the Boltzmann equation for a metal (on r2SCAN's electron-phonon coupling, with PBEsol's spin-orbit correction) run on AuSr2 [Pnnm, No. 58] finished: mean free path of electrons at 300 K = 11.7 nm, phonon-limited resistivity at 300 K = 25.58 μΩ cm, resistivity at 300 K of a square wire 8 nm wide in r2SCAN, with any correction for spin-orbit coupling = 55.9 μΩ cm, Drude lifetime of the electrons at 300 K in r2SCAN, with any correction for spin-orbit coupling = 22.1 fs, ratio of the highest to the lowest resistivity by direction in r2SCAN, with any correction for spin-orbit coupling = 1.61, phonon-limited resistivity at 300 K along the best direction in r2SCAN, with any correction for spin-orbit coupling = 21.96 μΩ cm
phonons alone in PBEsol, at 300 K run on Sc3PbS [Cmcm] finished: mean free path of electrons at 300 K = 3.5 nm
phonons alone in PBEsol, at 300 K run on ZnMg2Sc [I4/mmm, No. 139] finished: mean free path of electrons at 300 K = 12.8 nm
phonons alone in PBEsol, at 300 K run on Pd2Y3 [R-3, No. 148] finished: mean free path of electrons at 300 K = 1.4 nm
the Boltzmann equation for a metal (on r2SCAN's electron-phonon coupling, with PBEsol's spin-orbit correction) run on CaMgAu [Pnma] finished: mean free path of electrons at 300 K = 10.0 nm, phonon-limited resistivity at 300 K in r2SCAN, with any correction for spin-orbit coupling = 19.93 μΩ cm, resistivity at 300 K of a square wire 8 nm wide in r2SCAN, with any correction for spin-orbit coupling = 28.0 μΩ cm, Drude lifetime of the electrons at 300 K in r2SCAN, with any correction for spin-orbit coupling = 14.9 fs, ratio of the highest to the lowest resistivity by direction in r2SCAN, with any correction for spin-orbit coupling = 1.55, phonon-limited resistivity at 300 K along the best direction in r2SCAN, with any correction for spin-orbit coupling = 16.50 μΩ cm
phonons alone in PBEsol, at 300 K run on Th2NiIr [P21/m] finished: mean free path of electrons at 300 K = 7.4 nm
phonons alone in PBEsol, at 300 K run on W5V3 [P4/mmm, No. 123] finished: mean free path of electrons at 300 K = 18.7 nm
phonons alone in PBEsol, at 300 K run on CrB-type niobium monoboride [Cmcm, No. 63] finished: mean free path of electrons at 300 K = 17.0 nm
phonons alone in PBEsol, at 300 K run on Rh2Th5 [C2/c, No. 15] finished: mean free path of electrons at 300 K = 1.7 nm
phonons alone in PBEsol, at 300 K run on Ni2DyB2 [C2/c, No. 15] finished: mean free path of electrons at 300 K = 4.1 nm
phonons alone in r2SCAN, at 300 K run on Zr2AlN [P63/mmc] finished: mean free path of electrons at 300 K = 7.07 nm
phonons alone in r2SCAN, at 300 K run on Cd2Ag3 [Fdd2, No. 43] finished: mean free path of electrons at 300 K = 22.3 nm, phonon-limited resistivity at 300 K in r2SCAN, with any correction for spin-orbit coupling = 5.81 μΩ cm
phonons alone in PBEsol, at 300 K run on marcasite-type nickel diarsenide finished: mean free path of electrons at 300 K = 10.3 nm
phonons alone in r2SCAN, at 300 K run on InPd2Ca2 [C2/c, No. 15] finished: mean free path of electrons at 300 K = 17.8 nm, phonon-limited resistivity at 300 K in r2SCAN, with any correction for spin-orbit coupling = 20.05 μΩ cm
phonons alone in PBEsol, at 300 K run on GaSrGe [P63/mmc, No. 194] finished: mean free path of electrons at 300 K = 2.8 nm
phonons alone in PBEsol, at 300 K run on Ti2InC [P63/mmc] finished: mean free path of electrons at 300 K = 18.8 nm